Computed values

AgCuY<sub>2</sub> (P4/mmm) | r2SCAN | absorption of a small sphere in water (400 to 700 nm) 32 μm²/μm³ | absorption of a small sphere in water (700 to 1350 nm) 7.0 μm²/μm³
Cr<sub>2</sub>Te<sub>4</sub>O<sub>11</sub> (P2<sub>1</sub>/c) | r²SCAN+U | mean Bader basin volume (Cr) 7.7 Å³ | mean Bader basin volume (Te) 20.1 Å³ | mean Bader basin volume (O) 14.7 Å³